Simulation summary

Q: What does HSE06 give for the potassium lanthanum cadmium arsenide KLaCdAs2 (Cmc21)?
A: The theoretical energy band gap is 1.29 eV.

Q: What does isotropic Eliashberg theory in PBEsol give for intermetallic CaAu2 (Imma)?
A: The isotropic Eliashberg T_c is 0.0 K.

Q: What does r²SCAN+rVV10 give for the mercury manganese sulfide HgMnS2 (P-4m2)?
A: The net magnetic moment μ is 0.00 μ_B/atom.

Task: estimate the r²SCAN+rVV10 result for cubic carnegieite NaAlSiO4.
Answer: density ρ 2.41 g/cm³, decomposition energy (negative if stable) 23 meV per atom and cohesive energy per atom 5.99 eV atom⁻¹
In the lab, NaAlSiO4 (nepheline, hexagonal, P63) shows a density of 2.62 g/cm³ (294 K).

Task: estimate the HSE06 result for Ba2OS (R-3m).
Answer: theoretical direct gap E_g^dir 3.18 eV

Q: What does r²SCAN+rVV10 give for CsNa2AsS4 (I-42m)?
A: The low-frequency dielectric constant is 6.6.

Q: What does r²SCAN+rVV10 give for Sr4SiAs4 (I-42m)?
A: The density ρ is 4.39 g/cm³, the decomposition energy (negative if stable) is 50 meV per atom and the cohesive energy per atom is 3.95 eV atom⁻¹.

Q: What does at 0 K, r²SCAN give for AgGaSnS4 (I-4)?
A: The maximum clamped Pockels coefficient r^S is 4.89 pm/V, the maximum n³r (clamped) is 70.2 pm/V and the clamped n³r/ε in the optimal direction (ε parallel to the applied field) is 8.15 pm/V.

Task: estimate the r²SCAN, of the electrons alone, at long wavelengths result for hexagonal perovskite Ba5Nb4O15.
Answer: index of refraction (n) 2.154 and optical anisotropy Δn 0.131

Q: What does r²SCAN+rVV10 give for lutetium tantalate (I41/a)?
A: The formation energy per atom is -3.57 eV atom⁻¹.

Task: estimate the r2SCAN result for lead metaantimonate (P-31m) (temperature: 300, carriers: holes, doping: 19).
Answer: hole deformation potential 4.5 eV, high-frequency dielectric constant used as input to AMSET 4.1, AMSET input static dielectric constant ε_0 16.1, effective polar-optical-phonon (POP) energy 35 meV and longitudinal elastic modulus (AMSET input) 169 GPa

Q: What does HSE06 give for PdBrF (P2/c)?
A: The theoretical direct gap E_g^dir is 1.92 eV.